DFT results

Cs5AuAs2 (cesium gold arsenide) [R-3m, no. 166], (11-20) surface, 15.3 Å slab by AM05 → CBM depth below vacuum 0.75 eV
ZnAlAsS [R3m, no. 160], (11-20) surface, 9.8 Å slab by DFT (PBEsol) → CBM depth below vacuum 4.09 eV
MgCd2O3 (magnesium cadmium oxide) [Cmc2_1, no. 36], (100) surface, 15.8 Å slab by sX-LDA → CBM depth below vacuum 4.58 eV
YSc2N3 (yttrium scandium nitride) [P4/nmm, no. 129], (001) surface, 13.8 Å slab by HSE06 hybrid DFT → CBM depth below vacuum 2.07 eV
BPSe4 [I-4], (100) surface, 11.2 Å film by DFT (PBEsol) → CBM depth below vacuum 4.19 eV
Cd2HgSe2Te [Cm, no. 8], (010) surface, 4.4 Å slab by HISS → CBM depth below vacuum 3.49 eV
WSTe, two-dimensional crystal by r2SCAN meta-GGA → CBM depth below vacuum 3.82 eV
Ba2Ag2S2Se [C2/m, no. 12], (001) surface, 17.8 Å slab by r2SCAN meta-GGA → CBM depth below vacuum 2.98 eV
Ga2Al2N3P [R3m, no. 160], (11-20) surface, 6.5 Å slab by r2SCAN meta-GGA → CBM depth below vacuum 3.64 eV
Pb2SnSSe2 [P-3m1, no. 164], (11-20) surface, 8.5 Å slab by SG4 → CBM depth below vacuum 3.34 eV
BaHfS3 [R-3c], (10-10) surface, 4.1 Å film by HSE06 hybrid DFT → CBM depth below vacuum 3.28 eV
Hf2Zr3S7Se3, two-dimensional crystal by HSE12s → CBM depth below vacuum 5.04 eV
YScTe3 [P21/m], (010) surface, 6.3 Å film by HISS+SOC → CBM depth below vacuum 3.93 eV
GaS2 (gallium sulfide) [P-1, no. 2], two-dimensional crystal, thickness 1 layer by MGGAC → CBM depth below vacuum 3.49 eV
beta-strontium cyanamide [R-3m, no. 166], (10-10) surface, 4.6 Å slab by DFT (PBEsol) → CBM depth below vacuum 2.44 eV
bismuth telluride, two-dimensional crystal by HSE12 → CBM depth below vacuum 3.96 eV